The (100) surface plane of Mg₂InBi (space group Pmmn) (film 13.3 angstroms in thickness) was studied in HSE06 (remark: doubtful: the cells may differ in a second way, such as a distortion that only some of them made, so their differences needn't come from the stated change), where its work function equals 3.83 eV.
The (101̄0) surface plane of ScCu₃Ga₂ (space group P6₃/mmc) (film 3.6 angstroms in thickness) was studied in LDA, where its work function equals 4.48 eV.